First-principles data

Task: estimate the BEEF-vdW result for Mo₂Si₂C (No. 194).
Answer: volume 14 Å³/atom

Q: What does SevenNet-0 (machine-learned potential) give for AlNi₄ZnP (No. 123)?
A: The volume is 12 Å³/atom.

Task: estimate the GGA-PBEsol result for Co₃ScB (No. 221).
Answer: volume 11 Å³/atom

Task: estimate the HSE06 result for ordered Nb₀.₄Ta₀.₆ (No. 12).
Answer: volume 18 Å³/atom

Task: estimate the r²SCAN result for TiTa₃CN₃ (No. 6).
Answer: volume 11 Å³/atom

Q: What does GFN1-xTB (tight binding) give for ordered AlP₀.₅As₀.₅ (No. 156) (ε_biax = -2.4% in the (0001) plane)?
A: The volume is 21 Å³/atom.

Q: What does HSE06+D3(BJ) give for NbWMo2Se8 (Pmm2)?
A: The volume is 19 Å³/atom.

Task: estimate the PET-OMat-S (machine-learned potential) result for pyrochlore Ti₂Lu₂O₇ (No. 227) (ε_biax = +1% in the (001) plane).
Answer: volume 12 Å³/atom